Calculated properties

- Ba₂LaPt₃Sn₃ [#155]: MS-PBEl volume 27.8 Å^3/atom